DFT results

SOCl$_2$·H$_2$O (No. 4)
functional: r2SCAN+D4
formation energy from the elements: -0.83 eV/atom

SrRu$_2$P$_2$ (No. 139)
functional: DFT-r2SCAN
formation energy from the elements: -1.04 eV/atom

Li$_2$CrO$_3$ (No. 12)
functional: r2SCAN+U
formation energy from the elements: -2.23 eV/atom

Bi$_2$PdO$_2$S$_2$ (No. 71)
functional: DFT-HSE06
formation energy from the elements: -0.77 eV/atom

Cu$_2$HfZrSe$_4$ (No. 42)
functional: DFT-r2SCAN
formation energy from the elements: -0.69 eV/atom

AgLaOS (P4/nmm)
functional: DFT-HSE06
formation energy from the elements: -2.14 eV/atom

BaIrGe$_2$As (No. 107)
functional: DFT-r2SCAN
formation energy from the elements: -0.66 eV/atom

Mn$_2$TlAs$_2$ (No. 139)
functional: DFT-r2SCAN
formation energy from the elements: -0.30 eV/atom

CuCoSnS4 (Imma)
functional: DFT-r2SCAN
formation energy from the elements: -0.49 eV/atom

SrRh (Cmcm)
functional: DFT-PBE
formation energy from the elements: -0.21 eV/atom

half-Heusler HfCoBi
functional: DFT-r2SCAN
formation energy from the elements: -0.32 eV/atom

CaNi$_3$ (No. 194)
functional: r2SCAN+rVV10
formation energy from the elements: -0.01 eV/atom

Ba$_2$Rh$_4$GaSn (No. 164)
functional: r2SCAN+rVV10
formation energy from the elements: -0.48 eV/atom

BaTiO3 (P21/c)
functional: DFT-r2SCAN
formation energy from the elements: -3.41 eV/atom
experimental value: BaTiO3 (P4mm): formation enthalpy = -1659.8 kJ/mol (298 K)

Y$_6$Cu$_3$Si$_7$Br$_2$ (No. 156)
functional: DFT-PBE
formation energy from the elements: -0.87 eV/atom

LiFe4P (I422)
functional: DFT-r2SCAN
formation energy from the elements: -0.05 eV/atom